When Y substituting for Sr in monoclinic Sr2AuBiO6 [C2/m, #12] (on 1 of 10 sublattice sites) is calculated with HSE, the calculated widest gap near the Fermi level is 2.414 eV and the calculated gap between filled and empty levels is 0.000 eV. We ran HSE06+D3(BJ) on Zn substituting for In (4-fold site) in triclinic indium(III) telluride [P1, #1] (on 1 of 14 sublattice sites) and found that its calculated widest gap near the Fermi level is 0.727 eV and its calculated gap between filled and empty levels is 0.000 eV. Experimentally, undoped In2Te3 (F-43m) has a band gap of 1.0 eV (298 K). We ran HSE on Mo substituting for Ta in rhombohedral Na2TaBiO6 [R3, #146] (doped with 25% molybdenum) and found that its calculated widest gap near the Fermi level is 1.925 eV and its calculated gap between filled and empty levels is 0.000 eV. We ran HSE on monoclinic K2AcBiSe4 [P2/m, #10] and found that its calculated widest gap near the Fermi level is 2.328 eV and its calculated gap between filled and empty levels is 2.328 eV. When LiNbO3-type zinc metatitanate [R3c, #161] is calculated with HSEsol, the calculated widest gap near the Fermi level is 4.537 eV and the calculated gap between filled and empty levels is 4.537 eV. Measurements on ZnTiO3 (R-3) find a band gap of 3.1 eV. We ran HSE on Si substituting for P (site 1 of 5) in monoclinic GaAl5P5As [Pm, #6] (on 1 of 10 sublattice sites) and found that its calculated widest gap near the Fermi level is 1.475 eV and its calculated gap between filled and empty levels is 0.000 eV. We ran r²SCAN+rVV10 on trigonal hydrogen hexacyanocobaltate(III) [P-31m, #162] and found that its calculated widest gap near the Fermi level is 4.755 eV and its calculated gap between filled and empty levels is 4.755 eV. We ran HSE on Zn substituting for Al in orthorhombic magnesium aluminate [Cmcm, #63] (on 1 of 20 sublattice sites) and found that its calculated widest gap near the Fermi level is 5.636 eV, its calculated gap between filled and empty levels is 1.260 eV, its net spin moment of the cell is 1 μB and its largest spin moment on one atom is 0.577 μB. When TiVO4 [P21/m] is calculated with MS1, the calculated widest gap near the Fermi level is 1.900 eV and the calculated gap between filled and empty levels is 1.015 eV. We ran BEEF-vdW on F substituting for O (site 2 of 4) in monoclinic CaMnGe2O7 [C2, #5] (on 1 of 21 sublattice sites) and found that its calculated widest gap near the Fermi level is 0.840 eV and its calculated gap between filled and empty levels is 0.840 eV. When Cd substituting for Zn in rhombohedral MnZnTi2O6 [R3, #146] (on 1 of 4 sublattice sites) is calculated with HSE, the calculated widest gap near the Fermi level is 3.245 eV, the calculated gap between filled and empty levels is 3.245 eV, the net spin moment of the cell is 20 μB and the largest spin moment on one atom is 4.343 μB. When As substituting for P in hexagonal RbAlPH [P63mc, #186] (on 1 of 18 sublattice sites) is calculated with BEEF-vdW, the calculated widest gap near the Fermi level is 2.373 eV and the calculated gap between filled and empty levels is 2.373 eV. When Bi substituting for Ge in rhombohedral Ge3Si3N8 [R3, #146] (on 1 of 6 sublattice sites) is calculated with GW (G₀W₀@r²SCAN), the calculated widest gap near the Fermi level is 1.177 eV and the calculated gap between filled and empty levels is 1.155 eV. When orthorhombic ZnGaNO [Pca21, #29] is calculated with HSE, the calculated widest gap near the Fermi level is 2.697 eV and the calculated gap between filled and empty levels is 2.697 eV. We ran HSE on Zr substituting for Sr in SrCu2O2 [I41/amd] (1 in 6) and found that its calculated widest gap near the Fermi level is 1.002 eV and its calculated gap between filled and empty levels is 1.002 eV. Experimentally, undoped SrCu2O2 (tetragonal, I41/amd) has a band gap of 3.3 eV (direct). When Mg3MoN4 [C2/m] is calculated with DD-r²SCANH, the calculated widest gap near the Fermi level is 3.244 eV and the calculated gap between filled and empty levels is 3.244 eV. When orthorhombic LaAuS2 [Pbcm, #57] is calculated with GW (G₀W₀@PBE), the calculated widest gap near the Fermi level is 1.973 eV and the calculated gap between filled and empty levels is 1.973 eV. When Ge substituting for Pb in triclinic K2PbSeTe [P-1, #2] (on 1 of 6 sublattice sites) is calculated with HSE, the calculated widest gap near the Fermi level is 1.533 eV and the calculated gap between filled and empty levels is 1.533 eV. When O substituting for N in orthorhombic nickel carbodiimide [Cmcm, #63] (on 1 of 16 sublattice sites) is calculated with vdW-DF2, the calculated widest gap near the Fermi level is 0.404 eV and the calculated gap between filled and empty levels is 0.000 eV. When Ba substituting for Rb in orthorhombic CsRb2MgBr5 [Immm, #71] (on 1 of 8 sublattice sites) is calculated with GGA-PBEsol, the calculated widest gap near the Fermi level is 3.599 eV and the calculated gap between filled and empty levels is 0.000 eV. We ran HSE on monoclinic La2Y2Sc2O9 [Cm, #8] (remark: doubtful: this method may have relaxed the cell to another structure than the given one) and found that its calculated widest gap near the Fermi level is 4.950 eV and its calculated gap between filled and empty levels is 4.950 eV. When the neutral Te vacancy (site 3 of 3) in orthorhombic Pb6SeTe5 [Pmmm, #47] (supercell of 24 atoms) is calculated with DFT-LDA, the calculated widest gap near the Fermi level is 0.224 eV and the calculated gap between filled and empty levels is 0.224 eV. We ran GGA-PBEsol on the neutral Lu vacancy in orthorhombic LuScZrO5 [Cmc21, #36] (supercell of 32 atoms) and found that its calculated widest gap near the Fermi level is 3.260 eV and its calculated gap between filled and empty levels is 0.000 eV. We ran r²SCAN-L on monoclinic Sn3Ge3Se4Te2 [Cm, #8] and found that its calculated widest gap near the Fermi level is 0.380 eV and its calculated gap between filled and empty levels is 0.380 eV.